Calculated properties

Crystal  System  Theory  Remark  Result
reaction Ir(EtCp)(CO)2* + O* → Ir(cyclo[C(CHCH3)CHCHCHCH])(CO)2* + OH* on Ir(111)  -  harmonic transition-state theory on RPBE//rev-vdW-DF2  -  lg(k_f/s⁻¹) at 200 °C, site-normalised, unit coverages 2.5; lg(k_f/s⁻¹) at 300 °C, site-normalised, unit coverages 4.4; lg(k_f/s⁻¹) at 400 °C, site-normalised, unit coverages 5.8; log10(k_rev/s⁻¹) at 300 °C, per site at unit coverages 2.7
reaction Ni(tmeda)Cl2* → Ni(tmeda)Cl* + Cl* on Ni/Si-terminated NiSi(111)  tmeda: tetramethylethylenediamine  harmonic transition-state theory on r2SCAN+rVV10//rev-vdW-DF2  the same calculation in rev-vdW-DF2 missed its lab check on barriers; may be bound too weakly, as this method favours another spin; it probably has a faster way to split; further bonds break past the saddle  log10(k_f/s⁻¹) at 200 °C 10.8; log10(k_f/s⁻¹) at 300 °C 11.1; log10(k_f/s⁻¹) at 400 °C 11.3; log10(k_rev/s⁻¹) at 300 °C, per site at unit coverages -5.2; log10 of the reactive sticking coefficient at 300 °C 0.0